First-principles data

TiTaN2 in I41/amd, H trapped at a vacancy of Ti, H next to 1 N, host N displaced off the lattice sites; r2SCAN (remark: the real crystal is probably full of vacancies, unlike this ideal one); minimum H-N distance 1.02 Å; off-centre distance of hydrogen from the closest ideal titanium site (vacated) 0.38 Å; H displacement from the center of the nearest N vacancy 1.8 Å